| formula | space group | system | method | remark | result | measured |
|---|---|---|---|---|---|---|
| Pb<sub>3</sub>ZrNb<sub>2</sub>O<sub>9</sub> | #25 | - | vdW-DF | doubtful: it includes the strain energy of another functional's geometry | energy of formation -2.4 eV per atom | - |
| TaP | Fm-3m | - | optB88-vdW | - | density of states within about 0.2 eV of the Fermi level 0.705 states/eV per atom; mean Fermi velocity 7.184 10⁵ m/s; shear modulus (Hill average) 82.14 GPa; Young's modulus (Hill average) 214.0 GPa; energy relative to the WC type structure 494.1 meV/atom; Poisson's ratio (Hill average) 0.303 | - |
| GeO | #36 | at 4 GPa | LDA | - | hole mass (harmonic mean over directions) 1.028 m_e | - |
| ScP2S4I | P4/mmm | at 3 GPa | r²SCAN | - | volume 23 Å³ per atom | - |
| ordered Sn<sub>0.5</sub>Si<sub>0.5</sub>O<sub>2</sub> | #65 | [100] axis strained uniaxially by +0.5% | PBE+D3 | - | volume 10 Å³ per atom | - |
| ordered Zr<sub>0.5</sub>Ti<sub>0.5</sub>O<sub>2</sub> | #119 | - | SevenNet-l3i5 (machine-learned potential) | - | lowest optical phonon at the zone centre (negative if imaginary) -163.1 cm⁻¹ | - |
| MoZrS<sub>4</sub> | #65 | at 1 GPa | PBEsol | - | density of states within about 0.2 eV of the Fermi level 0.721 states/eV per atom | - |
| rhodochrosite (MnCO3) | R-3c | -0.5% biaxial strain in the (10-10) plane | r²SCAN | - | calculated smallest direct gap 3.395 eV | - |
| GeSb<sub>2</sub>Se<sub>4</sub> | #166 | [11-20], [0001] shear strain component = +1.12% | LDA | doubtful | density of states within about 0.2 eV of the Fermi level 0.297 states/eV per atom | - |
| Ni<sub>2</sub>InSb | #51 | - | PBE | - | energy of formation -0.2 eV per atom | - |
| TiO<sub>2</sub> | #20 | - | HSEsol | - | calculated band gap 4.8 eV | TiO2 (tetragonal): band gap 3.05 eV |
| C | - | ultrathin sheet, +1.5% in-plane biaxial strain | PBE | - | energy relative to the unstrained cell 14.26 meV/atom; mean in-plane stress, positive in tension 5.466 N/m | - |
| InGaAlN<sub>3</sub> | #36 | at 10 GPa | HSE06@PBE | - | calculated band gap 2.9 eV | - |
| IrAl<sub>3</sub> | #166 | -2.4% axial strain along [1-100] at fixed cross-section | PBEsol | doubtful | mean Fermi velocity 6.481 10⁵ m/s | - |
| Mn2Zr2O7 | Ima2 | - | PBE+U | - | lattice constant a 7.121 Å; lattice constant b 10.73 Å; lattice constant c 7.996 Å | - |
| MgScAlO<sub>4</sub> | #160 | at 8 GPa | PBEsol0 | - | calculated smallest direct gap 6.996 eV | - |
| ordered W<sub>0.5</sub>Mo<sub>0.5</sub>O<sub>3</sub> | - | ultrathin sheet, +1.6% in-plane biaxial strain | PBEsol | doubtful | ionization potential 8.2 eV | - |
| ZnS | #156 | [0001] axis strained uniaxially by -1.2% | SevenNet-0 (machine-learned potential) | - | energy relative to the unstrained cell 0.952 meV/atom; uniaxial stress, positive in tension -1.243 GPa | - |
| Hg<sub>4</sub>Zn<sub>2</sub>Se<sub>3</sub>Te<sub>3</sub> | #6 | biaxial ε<sub>∥</sub> = +3%, (100) plane | PBEsol | - | energy relative to the unstrained cell 11.19 meV/atom; mean in-plane stress, positive in tension 2.067 GPa | - |
| KLaTi2O6 | Amm2 | +1% biaxial strain in the (001) plane | PET-MAD-S 1.6 (machine-learned potential) | - | volume 12 Å³ per atom | - |
| NaMgNdHg | F-43m | - | SevenNet-l3i5 (machine-learned potential) | not the ground state; without LO-TO splitting | top optical phonon 142 cm⁻¹ | - |
| IrCo<sub>3</sub>GeSi<sub>3</sub> | #6 | - | SevenNet-0 (machine-learned potential) | without LO-TO splitting | top optical phonon 410 cm⁻¹ | - |
| CaPbTe2 | P4/mmm | +0.8% biaxial strain in the (001) plane | PBE | - | volume 35 Å³ per atom | - |
| ordered Hf<sub>0.25</sub>Zr<sub>0.75</sub>O<sub>2</sub> | #115 | biaxial ε<sub>∥</sub> = +1.5%, (001) plane | PBE | - | lattice constant a 3.671 Å; lattice constant c 10.48 Å; density 6.819 g/cm³; mean distance to the nearest neighbour 2.091 Å; shortest distance from O to its first shell of neighbours 2.088 Å; longest distance from O to its first shell of neighbours 2.093 Å | - |